Simulation summary

crystal & space group & case & theory & result \\
\hline
ZnSnO$_3$ (zinc metastannate) & R32, #155 & -1% equibiaxial strain in (0001) & MACE-MPA-0 (machine-learned potential) & strain energy E$_s$ 2.270 meV atom⁻¹; mean in-plane stress σ$_∥$ (positive = tensile) -3.102 GPa \\
GaAlTe$_2$ & - & atomically thin sheet, biaxial strain ε$_∥$ = +1.6% & GGA-PBEsol & strain energy E$_s$ 3.982 meV atom⁻¹; mean in-plane 2D stress (positive = tensile) 1.163 N/m \\
PtPdSe$_4$ & P2$_1$/c, #14 & uniaxial strain ∥ [001]: +2% & rev-vdW-DF2 & strain energy E$_s$ 3.894 meV atom⁻¹; tension-positive uniaxial stress 2.698 GPa \\
Sn$_2$Ge$_3$Si$_3$ & Cm, #8 & uniaxial strain ∥ [100]: +2% & GFN1-xTB (tight binding) & strain energy E$_s$ 3.138 meV atom⁻¹; tension-positive uniaxial stress 1.956 GPa \\
BaYCu$_2$O$_5$ & P4/mmm, #123 & -2.25% equibiaxial strain in (001) & PET-OMAD-S (machine-learned potential) & strain energy E$_s$ 13.41 meV atom⁻¹; mean in-plane stress σ$_∥$ (positive = tensile) -7.922 GPa \\
YSc$_4$N$_5$ & R$\bar{3}$m, #166 & -1.5% equibiaxial strain in (0001) & PET-OMAD-S (machine-learned potential) & strain energy E$_s$ 7.860 meV atom⁻¹; mean in-plane stress σ$_∥$ (positive = tensile) -7.228 GPa \\
CuGaBr$_4$ & - & atomically thin sheet, biaxial strain ε$_∥$ = +2% & GGA-PBEsol & strain energy E$_s$ 4.660 meV atom⁻¹; mean in-plane 2D stress (positive = tensile) 0.937 N/m \\
BiSbSe$_3$ & - & atomically thin sheet, biaxial strain ε$_∥$ = +0.75% & r2SCAN+D4 & strain energy E$_s$ 0.887 meV atom⁻¹; mean in-plane 2D stress (positive = tensile) 0.716 N/m \\